Computed values

Calculations on CH$_2$CHCCH* → CH$_2$CHCC* + H* on Al/Co-terminated CoAl(110) with RPBE//rev-vdW-DF2 (remark: not checked against measurements) yield a ΔE$_{rxn}$ (species adsorbed separately) of -0.02 eV.

Calculations on the reaction O-H* + HfI4 → O-HfI3* + HI on β-Si$_3$N$_4$(0001) with surface group densities of 6.0 nm⁻² (OH) and 6.0 nm⁻² (NH) (1.50 nm² cell) with ωB97M-V//r²SCAN+rVV10 (remark: not checked against measurements; the slab has a lower form) yield a reaction energy from the separated reactants to the adsorbed products of -0.99 eV, an overall reaction energy, separated reactants to separated products of -0.54 eV and an E$_{des}$ of the gaseous product of 0.45 eV.

Calculations on Ir(CO)$_2$ dissociation into Ir(CO) and CO on the Si-terminated (011) surface of IrSi (lattice axes b < a < c) with RPBE//rev-vdW-DF2 (remark: this method puts whole depositions too far uphill) yield a ΔE$_{rxn}$ (species adsorbed separately) of 0.55 eV.

With r²SCAN on r²SCAN+rVV10 geometries, we obtain for the reaction Si-Si + NH3 → Si-NH2 + H-Si of one molecule with one Si-Si bond in a-Si:H (10% H, H$_{12}$Si$_{108}$ cell) (mean over 3 typical bonds) (remark: the same calculation in r2SCAN+rVV10 missed its lab check on reaction energies; a learned potential made the glass; some cells of the glass have a lower form; many such bonds gave no path; at some sites the search may have missed a lower form) a reaction energy relative to the gas-phase molecule and the pristine glass (negative = exothermic) of 1.71 eV.

With optB88-vdW//rev-vdW-DF2, we obtain for the reaction Al(CH3CH(CH2)CH3)(Cp)* → Al(Cp)* + CH3CH(CH2)CH3* on Al-terminated Al3Ti(110) (remark: this method puts whole depositions too far uphill) a ΔE$_{rxn}$ (species adsorbed separately) of 0.07 eV.

Calculations on the reaction of adsorbed N$_2$H$_4$ with adsorbed Br to give adsorbed NH$_2$NH and adsorbed HBr on Mo(110) pre-covered with 5.3 Br atoms per nm² (1.12 nm² cell) with r²SCAN+rVV10//rev-vdW-DF2 (remark: not checked against measurements; the layer rearranges into a higher form than its reference, and a lower one may exist) yield a ΔE$_{rxn}$ (species adsorbed separately) of 1.17 eV.

Calculations on the reaction SiBrN(CH3)2* → N(CH3)2* + SiBr* on Si-terminated hexagonal MoSi2(10-11) with optB88-vdW//rev-vdW-DF2 (remark: not checked against measurements) yield a ΔE$_{rxn}$ (species adsorbed separately) of 0.00 eV.

With optB88-vdW//r²SCAN+rVV10, we obtain for the reaction [C2H5S]* + Hf(NMe2)4 → NMe2* + [C2H5S]Hf(NMe2)3 (Hf(NMe2)4 = tetrakis(dimethylamido)hafnium) at a full inhibitor layer of ethanethiol (bound by EtSH + OH* → C2H5S* + H2O; 3.3 per nm²) on a-HfO$_2$ (6.7 OH/nm²) (1.19 nm² cell) (remark: not checked against measurements; one patch of a glass that a learned potential made) an overall reaction energy, separated reactants to separated products of 0.19 eV.

Calculations on the reaction IrCp(CO)2* → IrCp(CO)* + CO* on Ir(211) with rev-vdW-DF2 (remark: this method puts whole depositions too far uphill; a pose with a barely broken bond is lower) yield a ΔE$_{rxn}$ (species adsorbed separately) of -0.73 eV.

Calculations on Si$_3$H$_8$(a) → SiH$_3$SiH$_2$(a) + SiH$_3$(a) at the Si-terminated NbSi$_2$(10$\bar{1}$2) surface with r²SCAN+rVV10//rev-vdW-DF2 (remark: not checked against measurements) yield a ΔE$_{rxn}$ (species adsorbed separately) of -1.10 eV.

Calculations on the reaction RuCpEt(CO)2 → Ru(C5H5)Et(CO)* + CO* (RuCpEt(CO)2 = dicarbonyl(cyclopentadienyl)(ethyl)ruthenium) on pristine Pt(111) (1.07 nm² cell) with rev-vdW-DF2//r²SCAN+rVV10 (remark: not checked against measurements; its electronic state is in doubt) yield a reaction energy from the separated reactants to the adsorbed products, with the surface annealed of -2.59 eV.

With rev-vdW-DF2, we obtain for CO$_2$(ads) → CO(ads) + O(ads) on the Ru(0001) surface (remark: not checked against measurements) a ΔE$_{rxn}$ (species adsorbed separately) of -1.39 eV.

Calculations on the reaction O-SiH(NMe2)2* → O-SiH(NMeCH2)* + HNMe2 (hydrogen transfer between ligands; following O-H* + SiH(NMe2)3 → O-SiH(NMe2)2* + HNMe2; the grafted Si is bonded to one O of the surface) on α-cristobalite SiO2(101) with 4.9 single silanols per nm² (1.63 nm² cell) with ωB97M-V//r²SCAN+rVV10 with a CCSD(T) cluster correction (remark: not checked against measurements; other bonds change too) yield an energy of reaction to the separated products of 2.69 eV, a reaction energy with products still adsorbed of 1.49 eV and a desorption energy of the gas-phase product of 1.21 eV.

With rev-vdW-DF2, we obtain for the reaction CH2CNC* → CH2C* + CN* on Ni(111) (remark: not checked against measurements) a ΔE$_{rxn}$ (species adsorbed separately) of -0.59 eV.

With rev-vdW-DF2//r²SCAN+rVV10, we obtain for the reaction O-H* + SiMe3(NMe2) → O-SiMe3* + HNMe2 (SiMe3(NMe2) = (dimethylamino)trimethylsilane) on Cu$_2$O(100) with a bridging OH density of 5.6 nm⁻², as a model of the native oxide on Cu (1.43 nm² cell) (remark: not checked against measurements) a reaction energy from the separated reactants to the adsorbed products of -1.54 eV, an overall reaction energy, separated reactants to separated products of -0.90 eV and an E$_{des}$ of the gaseous product of 0.64 eV.

Calculations on the reaction [I]* + HfCl4 → Cl* + [I]HfCl3 at a full inhibitor layer of iodoethane (bound by EtI → C2H5* + I*; 2.7 per nm²) on pristine Cu(111) (1.48 nm² cell) with rev-vdW-DF2//r²SCAN+rVV10 (remark: not checked against measurements) yield an overall reaction energy, separated reactants to separated products of 0.99 eV.

With r²SCAN+rVV10//rev-vdW-DF2, we obtain for AlBrI$_3$* → AlI$_3$* + Br* on the Al-terminated Al$_3$Ta(110) surface (remark: this method puts whole depositions too far uphill; a bond is so stretched that an adsorbate may be little more than its pieces) a ΔE$_{rxn}$ (species adsorbed separately) of -0.72 eV.

Calculations on the reaction RuH* → Ru* + H* on Ru/Si-terminated CsCl-type RuSi(110) with RPBE//rev-vdW-DF2 (remark: this method puts whole depositions too far uphill) yield a ΔE$_{rxn}$ (species adsorbed separately) of 0.23 eV.

Calculations on the elementary step C$_2$H$_5$* + O* → CH$_3$CH* + OH* on W(110) with RPBE//rev-vdW-DF2 (remark: not checked against measurements) yield a ΔE$_{rxn}$ (species adsorbed separately) of 0.85 eV.

Calculations on the reaction AlMe3 → C3H8Al* + H* (by C-H scission, with the H going to the surface's N; AlMe3 = trimethylaluminium) on pristine (100) surface of TiN (1.16 nm² cell) with optB88-vdW//r²SCAN+rVV10 (remark: not checked against measurements; the product is barely a minimum) yield a reaction energy from the separated reactants to the adsorbed products of -0.41 eV.

With optB88-vdW//rev-vdW-DF2, we obtain for the reaction Ti(C2H5)CpCl2* + H* → TiCpCl2* + C2H6* on Al-terminated γ-TiAl(110) (remark: this method puts whole depositions too far uphill) a ΔE$_{rxn}$ (species adsorbed separately) of -0.77 eV.

With RPBE//rev-vdW-DF2, we obtain for the reaction AlCpI* → Al(Cp)* + I* on Al/Ir-terminated IrAl(110) (remark: this method puts whole depositions too far uphill) a ΔE$_{rxn}$ (species adsorbed separately) of -0.48 eV.

With optB88-vdW//r²SCAN+rVV10, we obtain for the reaction O-H* + CoCp2 → O-Co(C5H5)* + CpH (CoCp2 = bis(cyclopentadienyl)cobalt) on amorphous Al2O3 with 7.2 OH per nm² (1.11 nm² cell) (remark: not checked against measurements; one patch of a glass that a learned potential made; the slab has a lower form) a reaction energy from the separated reactants to the adsorbed products of -0.21 eV.

With r²SCAN+rVV10, we obtain for the reaction [C4H9S]* + MoO2Cl2 → Cl* + [C4H9S]MoO2Cl at a full inhibitor layer of butanethiol (bound by BuSH + OH* → C4H9S* + H2O; 4.1 per nm²) on a-WO$_3$ with 4.1 OH/nm² (W native oxide model) (1.46 nm² cell) (remark: not checked against measurements; one patch of a glass that a learned potential made) a reaction energy from the separated reactants to the adsorbed products of -0.47 eV.

Calculations on Al(CH$_3$CH(CH$_2$)CH$_3$)2(acac)* → Al(CH$_3$CH(CH$_2$)CH$_3$)2* + acac* on the Al/Rh-terminated RhAl(110) surface (acac: acetylacetonate) with RPBE//rev-vdW-DF2 (remark: this method puts whole depositions too far uphill) yield a ΔE$_{rxn}$ (species adsorbed separately) of 0.30 eV.

With r²SCAN+rVV10//rev-vdW-DF2, we obtain for CH$_2$N* → CH$_2$* + N* on the Al-terminated RuAl(100) surface (remark: not checked against measurements) a ΔE$_{rxn}$ (species adsorbed separately) of 0.30 eV.

With PBE0-D3(BJ) on r²SCAN+rVV10 geometries, we obtain for the reaction Si-O + NH3 → Si-NH2 + H-O of one molecule with one Si-O bond in B/P co-doped amorphous silica (3 B and 2 P per 14 Si, Si$_{28}$B$_6$P$_4$O$_{75}$ supercell) (at one 1.65 Å bond picked for a low product, with the attacked Si bonded to 4 O, and the leaving O to 1 P and 1 Si at an angle of 137° to the bond) (remark: the same calculation in r2SCAN+rVV10 missed its lab check on reaction energies; the glass is a bond-switching model) a reaction energy relative to the gas-phase molecule and the pristine glass (negative = exothermic) of -0.30 eV.

Calculations on the reaction MoHCp2* → MoCp2* + H* on Mo/N-terminated β-Mo2N(001) with rev-vdW-DF2 (remark: this method puts whole depositions too far uphill) yield a ΔE$_{rxn}$ (species adsorbed separately) of -0.16 eV.

Calculations on the step RhF* + H* ⟶ HF* + Rh* on the Rh(111) slab with rev-vdW-DF2 (remark: this method puts whole depositions too far uphill) yield a ΔE$_{rxn}$ (species adsorbed separately) of 0.85 eV.

Calculations on the reaction Si-H* + B2H6 → Si-B2H5* + H2 on Si(100)-(2×1), with one H on each dimer atom (1.18 nm² cell) with rev-vdW-DF2//r²SCAN+rVV10 (remark: not checked against measurements; other bonds change too; the gaseous product is hardly bound there) yield a reaction energy from the separated reactants to the adsorbed products of 1.04 eV.

Calculations on the reaction Si-C + HF → Si-F + H-C of one molecule with one Si-C bond in a-SiBCN (8 at.% H, Si$_{28}$B$_{24}$N$_{54}$C$_8$H$_{10}$ supercell) (at one 1.98 Å bond picked for a low transition state, with the attacked Si bonded to 3 N and 1 C, and the leaving C to 1 B and 3 Si at angles of 97°, 102° and 136° to the bond) with rev-vdW-DF2 on r²SCAN+rVV10 geometries (remark: the same calculation in r2SCAN+rVV10 missed its lab check on reaction energies; the glass is a bond-switching model; other bonds change too; this glass's gap and easiest reactions may be those of defects; the molecule splits at another bond first) yield a reaction energy relative to the gas-phase molecule and the pristine glass (negative = exothermic) of 1.31 eV.

With HSE06-D3(BJ)//r²SCAN+rVV10, we obtain for the reaction Cl* + H* → HCl(g) (recombinative desorption) at neighbouring atoms of two dimers in one row (Ge-Cl and Si-H) on otherwise bare Ge(001)-(2×1) (2.56 nm² cell) (remark: not checked against measurements) an energy of reaction to the separated products of 2.06 eV.